{"formula": "Zn3InGaN4", "sg": "P6_3cm, #185", "xc": "r2SCAN meta-GGA", "magnetic moment [μB per atom]": 0.0}
{"formula": "Mn3SiBi2", "sg": "P-1, #2", "xc": "r2SCAN+rVV10", "calculated density [g/cc]": 8.41, "decomposition energy (negative if stable) [meV/atom]": 63, "cohesive energy [eV per atom]": 3.53, "electronic density of states at the Fermi level N(E_F) [per eV per atom]": 0.34}
{"formula": "CaGa2WTe6", "sg": "P-1", "xc": "r2SCAN meta-GGA", "calculated density [g/cc]": 5.75, "decomposition energy (negative if stable) [meV/atom]": 68, "cohesive energy [eV per atom]": 3.49, "electronic density of states at the Fermi level N(E_F) [per eV per atom]": 0.04}
{"formula": "MnCuZnP2", "sg": "P1, #1", "xc": "r2SCAN+rVV10", "max. atomic moment [μ_B]": 3.03, "saturation magnetization [T]": 0.00, "absolute value of the spin polarization at E_F [%]": 0.00, "energy of the lowest non-ferromagnetic order relative to the ferromagnetic state [meV per magnetic atom]": -20}
{"formula": "YNb3O6", "sg": "R32, #155", "xc": "HSE06 hybrid DFT", "computed minimum direct band gap [eV]": 2.33}
{"formula": "Cu2Ge2Te3", "sg": "R-3m, #166", "xc": "r2SCAN+rVV10", "atomic volume [Å3/atom]": 23}
{"formula": "Sr2Zn2TiN4", "sg": "C2/m, #12", "xc": "r2SCAN meta-GGA", "enthalpy of formation [eV per atom]": -0.8}
{"formula": "Ta6C5", "sg": "C2/m", "xc": "r2SCAN meta-GGA", "bulk elastic modulus [GPa]": 286}